Computed values

According to vdW-DF2, tin on the indium site in indium aluminum antimonide (InAl5Sb6) (P3m1, #156) (1/4 substitution) (remark: doubtful: it includes the strain energy of another functional's geometry) has an energy of substitution of 0.77 eV.

According to PET-MAD-S 1.6 (machine-learned potential), GaIn3P2Sb2 (R3m, #160) has an elastic stiffness c44 of 23.20 GPa, a Poisson's ratio (Hill) of 0.288, a Vickers hardness predicted by an empirical model of 4.007 GPa, a longitudinal wave speed c_L in a polycrystal of 4.131 km s⁻¹, a transverse elastic wave velocity in the polycrystal of 2.254 km s⁻¹ and a Θ_D (elastic) of 244.7 K.

At the GAM level, mercury on the zinc site (site 2 of 2) in cadmium zinc telluride (CdZn2Te3) (C2221, #20) (1/8 substitution) (remark: doubtful: it includes the strain energy of another functional's geometry) shows an energy of substitution of 0.61 eV.

At the GGA-PBEsol level, the (110) face of yttrium cobalt telluride (Y3CoTe) (P21/m, #11) (film 13.8 angstroms in thickness) shows an average DOS within approximately ±0.2 eV of the Fermi level of 0.972 states/eV per atom.

According to r²SCAN, the neutral sulfur vacancy in SSc2Te (P63/mmc, #194) (supercell size: 32 atoms) has an average DOS within approximately ±0.4 eV of the Fermi level of 0.511 states/eV per atom.

According to GGA-PBEsol, the (010) surface of Y3Pt2Si3 (Cmcm) (10.3 Å film) has a work function of 3.16 eV.

At the HSE06 level, the (111) face of thallium platinum chloride (Tl2PtCl6) (Fm-3m, #225) (film 16.8 angstroms in thickness) shows a γ_surf of 0.05 J/m2.

According to HSE06, Ge substituting for Sn in AuIn3SnSb (Pmm2) (1 in 4) has an average DOS within approximately ±0.4 eV of the Fermi level of 0.420 states/eV per atom.